Calculated properties

DFT-r2SCAN run on ordered RbLiTe0.75Se0.25 (I4mm, tetragonal) finished: highest zone-centre vibration of the computed cell = 333.5 cm⁻¹, energy of mixing from RbLiTe and RbLiSe in the P4/nmm structure = 8.723 meV/atom
MACE-MPA-0 (machine-learned potential) run on Mn3ZnS2Te2 (Pm, monoclinic), under +1.2% shear between [001] and [010] finished: highest zone-centre vibration of the computed cell = 278.6 cm⁻¹
r2SCAN+D4 run on AlGa2PO7 (Cm) finished: highest zone-centre vibration of the computed cell = 1172 cm⁻¹, energy of mixing from Al3PO7 and Ga3PO7 in the R3m structure = 1.589 meV/atom
r2SCAN+D3(BJ) run on YScNb2O8 (P2) finished: highest zone-centre vibration of the computed cell = 817.0 cm⁻¹
SevenNet-l3i5 (machine-learned potential) run on RbZnI3 (Cmc21, orthorhombic) finished: highest zone-centre vibration of the computed cell = 183.3 cm⁻¹
HSE06+D3 run on ordered In0.5Al0.25Ga0.25S0.5Se0.5 (Pm, monoclinic) finished: highest zone-centre vibration of the computed cell = 396.1 cm⁻¹, energy of mixing from InGaSSe and InAlSSe in the Pm structure = 4.260 meV/atom
PET-OMAD-S (machine-learned potential) run on AuPbBi (F-43m, cubic) finished: highest zone-centre vibration of the computed cell = 100.8 cm⁻¹
DFT-HSE06 run on ordered MgSb0.5As1.5 (C2, monoclinic) finished: highest zone-centre vibration of the computed cell = 282.8 cm⁻¹, energy of mixing from MgAs2 and MgSb2 in the I4122 structure = 6.479 meV/atom
DFT-r2SCAN run on Sc3CoNiPt (I4/mmm) (remark: doubtful) finished: highest zone-centre vibration of the computed cell = 287.2 cm⁻¹, energy of mixing from Sc3CoNi2 and Sc3CoPt2 in the P4/mmm structure = -12.12 meV/atom
PET-MAD-S 1.6 (machine-learned potential) run on Mg2Ag2PdSn (Cm, monoclinic) finished: highest zone-centre vibration of the computed cell = 260.3 cm⁻¹, energy of mixing from Mg2Pd3Sn and Mg2Ag3Sn in the P-3m1 structure = -4.049 meV/atom
DFT-HSE06 run on K3Rh3Te5Se (Cm) finished: highest zone-centre vibration of the computed cell = 216.6 cm⁻¹, energy of mixing from KRhSe2 and KRhTe2 in the R-3m structure = 11.32 meV/atom
AM05 run on ordered Ba0.5Sr0.5TiO3 (Fm-3m, cubic) finished: highest zone-centre vibration of the computed cell = 777.5 cm⁻¹